{"compound": "Ir4WV3", "space_group": "Imm2", "method": "r2SCAN", "density ρ [g/cm^3]": 16.40, "average distance from each atom to its closest neighbor [Å]": 2.507, "lattice parameter a [Å]": 5.596, "unit-cell parameter b [Å]": 6.826, "unit cell dimension c [Å]": 5.860, "average distance from V to its 11 nearest neighbors [Å]": 2.669}
{"compound": "GaZn3Ni3", "space_group": "R-3m", "method": "SCAN+rVV10", "mean density of states in a window of roughly ±0.4 eV centred on E_F [states/eV per atom]": 0.434}
{"compound": "B3PAsSb", "space_group": "Cm", "system": "neutral vacant antimony site, 36-atom cell", "method": "LDA", "total spin moment m_s of the cell [Bohr magnetons]": 1, "maximum spin magnetic moment on a single atom [Bohr magnetons]": 0.386}
{"compound": "TaMo3Se6Te2", "space_group": "P-6m2", "system": "In substituting for Mo (site 1 of 2), 1 in 12", "method": "r2SCAN+D3(BJ)", "remark": "doubtful: the cells may differ in a second way, such as a distortion that only some of them made, so their differences needn't come from the stated change", "mean density of states in a window of roughly ±0.4 eV centred on E_F [states/eV per atom]": 0.403}
{"compound": "AgAuLa6", "space_group": "C2/m", "system": "platinum substituting for silver, 1 in 4", "method": "PBEsol", "mean density of states in a window of roughly ±0.4 eV centred on E_F [states/eV per atom]": 1.183}
{"compound": "RbPS3", "space_group": "Immm", "system": "(110) face, 5.4 Å film", "method": "PBEsol", "electron affinity [eV]": 3.27}
{"compound": "Nb2Ta3Hf2C7", "space_group": "I4mm", "method": "TM", "mean density of states in a window of roughly ±0.4 eV centred on E_F [states/eV per atom]": 0.299}
{"compound": "Cu2ZnGeTe4", "space_group": "I-42m", "system": "Cr substituting for Zn, 1 in 4", "method": "r2SCAN", "calculated E_gap (HOMO-LUMO) [eV]": 0.000}
{"compound": "GaAl5P2As4", "space_group": "P3m1", "system": "neutral Ga-on-Al antisite (site 4 of 5), 48-atom cell, from the pure elements", "method": "LDA", "remark": "doubtful: it includes the strain energy of another functional's geometry", "E_f [eV]": 0.43}
{"compound": "GaIn4As4N", "space_group": "I4/m", "method": "LDA", "remark": "doubtful: it includes the strain energy of another functional's geometry", "E_mix (ref. In4GaN5 and In4GaAs5, both I4/m) [meV/atom]": 97.44}
{"compound": "ordered Rb0.5Na0.5HgBr3", "space_group": "R-3", "system": "(11-20) face, 3.6 Å film", "method": "HSE06", "remark": "doubtful: the cells may differ in a second way, such as a distortion that only some of them made, so their differences needn't come from the stated change", "VBM depth below vacuum [eV]": 7.14}
{"compound": "braggite Pt3PdS4", "system": "phosphorus substituting for sulfur, 1 in 16", "method": "LDA", "remark": "doubtful", "total spin moment m_s of the cell [Bohr magnetons]": 0.001, "maximum spin magnetic moment on a single atom [Bohr magnetons]": 0.000}